Calculated properties

rhombohedral Y4Ag2ZnGa (space group R-3m, rhombohedral), under +3.38% shear between [1-100] and [11-20]; r²SCAN; average nearest-neighbor distance ⟨dNN⟩ 3.070 Å; shortest Zn–neighbor distance in the first coordination shell 3.078 Å; maximum first-shell bond length around zinc 3.163 Å